First-principles data

crystal  case  functional  remark  result
gaseous Si(NH2)(OMe)  name: amido(methoxo)silicon  CCSD(T)//ωB97X-D3(BJ)  not checked against measurements; more diffuse functions might bind the anion more; the ion is at best metastable  EA (adiabatic) -0.52 eV; vertical detachment energy (VDE) of the anion 0.25 eV
oxidative reaction of CH3C(O)OOH with the Si–Si linkage of the silicon model cluster SiH(OH)2–SiH3 in aqueous medium  reactants plus 3 explicit H2O, etchant conc. 1 M, multistep oxidative route  ωB97M-V/C-PCM//B3LYP-D4  this method missed its lab check  Gibbs energy change ΔG for forming the prereaction complex from the separated reactants at 25 °C 20.7 kJ mol⁻¹; ΔG of the adduct intermediate with respect to the separate reactants at 25 °C 80.5 kJ mol⁻¹; free energy of the second transition state (Si–O bond forming, Si–Si and O–O bonds breaking, hydrogen transfer) with respect to the isolated reactants at 25 °C 76.7 kJ mol⁻¹; ΔG(separated reactants → product complex) at 25 °C -540.2 kJ mol⁻¹
1,3-cyclohexadiene adsorbed on Ir(211)  1.82 nm² cell, chd: 1,3-cyclohexadiene  optB88-vdW//rev-vdW-DF2  not checked against measurements  average adsorption energy per adsorbate at a coverage of 3.8 nm⁻² (negative if bound) -1.70 eV
silicon  complex formed by a substitutional C dopant and Co at an interstitial site (C(Si)–Co(i)), C2v-symmetric defect, net charge 0  RPBE at r²SCAN's lattice  further local modes may be missing  average distance between the defect C and its 4 neighbouring Si atoms in a supercell of 64 lattice sites sampled at a single k-point 1.996 Å
perovskite SrTiO3 with 1 Zr for Ti in 4 formula units  (001) film at +3% biaxial strain, space group P1, pseudocubic axes a ≤ b  LDA  the same calculation in r2SCAN+rVV10 missed its lab check; for one orientation of the dopants; the cell is polar, so this may be a frozen ferroelectric's response; r2SCAN+rVV10 missed a lab check of how strain shifts anatase's soft mode; omits the quantum motion that keeps real SrTiO3 non-polar  a-axis soft-mode frequency 78 cm⁻¹; soft-mode wavenumber along b 65 cm⁻¹; soft TO mode frequency for E ∥ c 41 cm⁻¹; fraction of the a-axis ionic permittivity due to the soft mode 0.18; relative contribution of the soft mode to the lattice dielectric constant along b 0.20; fractional soft-mode contribution to ε_ion along c 0.17
indium arsenide  Cl-on-As substitution (Cl(As)), charge state +2, free-carrier scattering neglected, defect concentration 1 × 10²⁰ cm⁻³  HSE06 (partly with r²SCAN force constants) + T-matrix and Boltzmann transport  the same calculation in r2SCAN missed its lab check on dopants that give free carriers; the defect's scattering is probably a little low  LTC at 300 K with a 20 nm boundary MFP 2.52 W m-1 K-1; LTC at 300 K with a 100 nm boundary MFP 4.27 W m-1 K-1; LTC at 300 K with a 1000 nm boundary MFP 6.65 W m-1 K-1
a free-standing (011) film of 8 cation layers cut from polar orthorhombic (Pca21) Hf0.5Zr0.5O2  polar axis c, Hf and Zr in alternate planes, with 1 × (NH2⁻ added on the positive face and H⁺ added on the negative face) per 37 Å² cell  r²SCAN+rVV10  not checked against measurements; sensitive to the arrangement of H; the k-mesh can miss a band edge  ionisation energy EI on the P+ side 5.80 eV; IP (P⁻ surface) 4.87 eV; P+ surface electron affinity 2.74 eV; EA (negative polar face) 1.81 eV; calculated Eg (counting any surface states) 3.1 eV
the reaction CH3CHCHC(CH3)O* → CH3CCHC(CH3)O* + H* on Al/Ni-terminated NiAl(110)  -  RPBE//rev-vdW-DF2  the reactant is unbound in this method, so this means little  Ea from the adsorbed reactant 0.86 eV